{"compound": "silicon carbide", "space_group": "P-6m2", "method": "WC", "DOS within ~0.2 eV of E_F [states/eV per atom]": 0.292, "mean Fermi speed [10⁵ m/s]": 10.66}
{"compound": "NbRhCoAg", "space_group": "Pmmm", "system": "+1% (001) biaxial strain", "method": "WC", "DOS within ~0.2 eV of E_F [states/eV per atom]": 0.256, "mean Fermi speed [10⁵ m/s]": 3.708}
{"compound": "Co6Cu", "space_group": "R-3m", "system": "-2% biaxial strain in the (0001) plane", "method": "PBEsol", "DOS within ~0.2 eV of E_F [states/eV per atom]": 0.959, "spin polarisation near the Fermi level [%]": -66.04, "max. atomic spin moment m_s [μB]": 1.643, "E_strained − E_unstrained [meV/atom]": 14.61, "avg. in-plane stress (+ = tension) [GPa]": -11.58}
{"compound": "orthorhombic NiGe", "space_group": "Pnma", "system": "+2% biaxial strain in the (001) plane, other dimensions held", "method": "PBEsol", "DOS within ~0.2 eV of E_F [states/eV per atom]": 0.308, "E_strained − E_unstrained [meV/atom]": 11.04, "avg. in-plane stress (+ = tension) [GPa]": 6.577}
{"compound": "zinc-blende ferrous oxide", "system": "lattice parameters set to ZnO values", "method": "PBEsol", "DOS within ~0.2 eV of E_F [states/eV per atom]": 0.933, "mean Fermi speed [10⁵ m/s]": 1.628, "spin polarisation near the Fermi level [%]": -93.99, "G_VRH [GPa]": 8.41, "Young's modulus (Voigt–Reuss–Hill average) [GPa]": 24.79, "elastic stiffness constant C11 [GPa]": 178.8, "expt.": "FeO (cubic, Fm-3m): shear modulus = 46.8 GPa (single crystal, isotropic average, zero-pressure intercept of linear fit below 4.7 GPa, GHz ultrasonic interferometry)"}
{"compound": "Pb2Zr2N3I3", "space_group": "Pmm2", "method": "rev-vdW-DF2", "DOS within ~0.2 eV of E_F [states/eV per atom]": 0.429}
{"compound": "FeCoPtNi", "space_group": "Pmm2", "system": "+0.8% axial strain in the [010] direction", "method": "PBEsol", "DOS within ~0.2 eV of E_F [states/eV per atom]": 1.023, "mean Fermi speed [10⁵ m/s]": 2.768, "spin polarisation near the Fermi level [%]": -60.74, "max. atomic spin moment m_s [μB]": 2.751, "E_strained − E_unstrained [meV/atom]": 0.240, "uniaxial normal stress (compression negative) [GPa]": 0.993}
{"compound": "AgAl", "space_group": "Cmmm", "method": "PBE", "DOS within ~0.2 eV of E_F [states/eV per atom]": 0.283, "mean Fermi speed [10⁵ m/s]": 10.75}